Q: What does r²SCAN give for YFe2GeP in I4mm (+1.2% uniaxial strain along [110])?
A: The mean transverse strain is -0.294 %.

Q: What does r²SCAN+D3(BJ) give for Bi4Ge3O12 in I4/mmm (+1.5% uniaxial strain along [110])?
A: The mean transverse strain is -0.528 %.

Task: estimate the HSE result for CsCuBr3 in I4/mmm (+1.6% uniaxial strain along [001]).
Answer: mean transverse strain -0.268 %

Task: estimate the HSE result for NaCdF3 in R3c (+2% uniaxial strain along [11-20]).
Answer: mean transverse strain -0.698 %

Q: What does r²SCAN give for Ti3TaAl2N2 in P-3m1 (-0.5% uniaxial strain along [11-20])?
A: The mean transverse strain is 0.116 %.

Q: What does r²SCAN give for VNi in P4/mmm (+0.5% uniaxial strain along [001])?
A: The mean transverse strain is -0.148 %.

Task: estimate the HSE result for SrCu2O2 in I41/amd (+2.25% uniaxial strain along [110]).
Answer: mean transverse strain -0.761 %

Q: What does r²SCAN give for NiTi in P-3 (-1% uniaxial strain along [0001])?
A: The mean transverse strain is 0.402 %.

Task: estimate the r²SCAN result for Nb4Mo3Ni2 in P-3m1 (-2.25% uniaxial strain along [1-100]).
Answer: mean transverse strain 0.885 %

Q: What does r²SCAN give for In3Ga3P5As in P3m1 (-2% uniaxial strain along [1-100])?
A: The mean transverse strain is 0.501 %.

Q: What does GGA-PBEsol give for CrNi6Sb in P4/mmm (-1.6% uniaxial strain along [110])?
A: The mean transverse strain is 0.484 %.

Q: What does r²SCAN give for ScPdSn in P-62m (-1% uniaxial strain along [0001])?
A: The mean transverse strain is 0.331 %.

Q: What does HSE give for Mg2Zn3S2Te3 in R3m (-3% uniaxial strain along [1-100])?
A: The mean transverse strain is 0.913 %.

Task: estimate the r²SCAN result for V2TiZr2N5 in R3m (-1.5% uniaxial strain along [0001]).
Answer: mean transverse strain 0.520 %

Q: What does r²SCAN+rVV10 give for α-PbO in P4/nmm (+2% uniaxial strain along [110])?
A: The mean transverse strain is -0.795 %.

Task: estimate the r²SCAN result for HfSiC2 in R3m (+0.75% uniaxial strain along [0001]).
Answer: mean transverse strain -0.177 %